B20 PtAl in P2_13, Zn_Al center, 1 in 16; PET-OMAD-S (machine-learned potential); substitution energy: 1.01 eV
hexagonal ZnSe, Sb_Se center, under +2% of biaxial strain in the (0001) plane, 1 in 18; DFT-PBE; substitution energy: 2.40 eV
β-Si3N4 in P6_3/m, Ge_N center (site 2 of 2), 1 in 16; PBE+D3(BJ) (remark: doubtful: it includes the strain energy of another functional's geometry); substitution energy: 7.57 eV
tetragonal ordered Hf0.5Zr0.5N in P4/mmm, F_N center (next to 2 Hf and 4 Zr), 1 in 16; DFT-PBEsol; substitution energy: 0.77 eV
CdO in Fm-3m, Cl substituting for O, 1 in 16; SevenNet-l3i5 (machine-learned potential); substitution energy: 1.75 eV
orthorhombic ordered W0.75Mo0.25Te2 in Pmm2, Bi_Te center (site 3 of 4), 1 in 16; r²SCAN+D3(BJ); substitution energy: 1.55 eV
In2GaAlO6 in P-6m2, Hg substituting for Al, 1 in 4; DFT-PBE; substitution energy: 8.13 eV
orthorhombic NiFe in Cmmm, Cr_Fe center (site 1 of 2), 1 in 18; DFT-PBE (remark: doubtful); substitution energy: 0.20 eV
2H-MoS2, Fe_Mo center, under +0.75% of biaxial strain in the (0001) plane, 1 in 8; DFT-PBE (remark: doubtful: it includes the strain energy of another functional's geometry); substitution energy: 2.89 eV
monoclinic PtPdSi in C2/m, Au_Pd center, 1 in 8; LAK (remark: doubtful: it includes the strain energy of another functional's geometry); substitution energy: 1.27 eV
LuCu5 in F-43m, Zn substituting for Cu (16-fold site), 1 in 20; MACE-MPA-0 (machine-learned potential); substitution energy: -0.27 eV
monoclinic ordered HfSe1.75Te0.25 in Pm, Br_Se center (site 4 of 7), 1 in 14; PBE+D3(BJ); substitution energy: -0.19 eV
tetragonal Ca2Au2Pb in P4/mbm, Bi_Pb center, 1 in 6; revPBE+D3(BJ) (remark: doubtful: it includes the strain energy of another functional's geometry); substitution energy: -0.40 eV
hexagonal Na3Sb in P63/mmc, Sr substituting for Na (11-fold site), 1 in 18; PW91; substitution energy: -0.05 eV
Zr2Ge2PCl in P4mm, Se substituting for P, 1 in 4; rSCAN (remark: doubtful: it includes the strain energy of another functional's geometry); substitution energy: -0.71 eV
monoclinic In2Ga3AlSbAs5 in Cm, Ge_In center (next to 2 As and 2 Sb), 1 in 6; DFT-PBEsol (remark: doubtful); substitution energy: 0.43 eV
Bi2Sb2S3Se3 in Cm, Cl substituting for Se (site 1 of 3), 1 in 9; PBE+D3(BJ); substitution energy: -0.23 eV
TiSSe, As_S center in a sheet, 1 in 12; DFT-PBEsol (remark: doubtful); substitution energy: 2.10 eV
Au2Pb in Fd-3m, Bi substituting for Pb, 1 in 8; DFT (r2SCAN) (remark: doubtful); substitution energy: 0.04 eV
tetragonal ordered Si0.25Ge0.75 in P-4m2, As_Si center, 1 in 8; DFT-PBEsol (remark: doubtful); substitution energy: 0.57 eV
cubic ordered Cd0.25Zn0.75Se in P-43m, Ga_Cd center, 1 in 4; r²SCAN+SOC (remark: doubtful: it includes the strain energy of another functional's geometry); substitution energy: 1.38 eV
ScTaO4 in I-4m2, Cl substituting for O (next to 1 Sc and 2 Ta), 1 in 20; DFT-PBEsol; substitution energy: 3.66 eV
trigonal ZnGeN2 in P3m1, Sb_Ge center, 1 in 9; PET-OMat-S (machine-learned potential); substitution energy: 2.13 eV
tetragonal CeCu2Ge2 in I4/mmm, Sb_Ge center, 1 in 10; DFT-PBE; substitution energy: 0.38 eV
InAl3C3 in P-6m2, As substituting for C (4-fold site), 1 in 12; DFT (LDA) (remark: doubtful: it includes the strain energy of another functional's geometry); substitution energy: -1.26 eV
YScGaN3 in P3m1, Zn substituting for Ga, 1 in 4; DFT-PBEsol; substitution energy: 1.55 eV
trigonal HgS in P3_221, I_S center, 1 in 12; DFT-PBE; substitution energy: 0.78 eV
tetragonal WO3 in P-42_1m, Nb_W center, 1 in 8; PET-MAD-S 1.6 (machine-learned potential); substitution energy: -0.21 eV
trigonal In3PSb2 in P3m1, Sn_In center (next to 1 P and 3 Sb), 1 in 12; PET-MAD-S 1.6 (machine-learned potential); substitution energy: 0.51 eV
α-GeTe in R3m, Al substituting for Ge, 1 in 16; MACE-MPA-0 (machine-learned potential); substitution energy: -0.13 eV
cubic ordered Al0.25In0.75As in P-43m, Cd_Al center, 1 in 4; DFT-PBEsol (remark: doubtful: it includes the strain energy of another functional's geometry); substitution energy: 1.16 eV
trirutile MgSb2O6, Cl_O center (site 1 of 2), 1 in 24; DFT (r2SCAN); substitution energy: 4.49 eV